Calculated properties

At the transition-state theory on r²SCAN+rVV10 (no better than guessing on published processes) level, the initial uptake of tricarbonyl(trimethylenemethane)ruthenium after the inhibitor acetic acid (100 Pa; a layer with a one-molecule gap in each cell wherever it stays) on bare Ru(0001) versus amorphous SiO2 with 4.1 OH per nm² (precursor at 10 Pa) (remark: this method missed its lab check on sticking probabilities; first steps on ideal surfaces, not a film's selectivity; one patch of a glass that a learned potential made; the reference surface relaxed to a lower form; the slab has a lower form; this approach missed its lab check on selectivity; uptake on Ru(0001) is rough) shows a base-10 logarithm of the uptake rate on Ru(0001) relative to SiO2 at 150 °C of -7.8.
According to DFT (LDA), perovskite NaTaO3 ((001) film at -3% biaxial strain, space group Pna21, pseudocubic axes a ≤ b) (remark: not checked against measurements; the cell is polar, so this may be a frozen ferroelectric's response; the soft mode is very sensitive to the pseudopotentials) has an ionic contribution to the polarization based on formal charges of 9.4 μC/cm2.
According to RPBE, interstitial F at the coincidence interface of C54 TiSi2(001) with Ta-terminated WC-type TaN(0001) (one solute atom per 1.38 nm², matched at 7:19 surface cells, rotated by 4.2°, TaN strained by -1.2% and -1.8%, with a the shortest axis and c the longest) (remark: not checked against measurements; an idealized interface, with no sites tried inside the TaN) has a lowest segregation energy relative to an interstitial site in bulk TiSi2 (negative = favored) of -2.61 eV.
According to B2GP-PLYP-D3(BJ)//ωB97X-D3(BJ), dissociative ionization of gaseous MoF2Cl3 into MoF2Cl2 + Cl⁺ + 2 e⁻ by electron impact (remark: not checked against measurements) has a thermochemical reaction threshold ΔE(0 K) of 15.26 eV.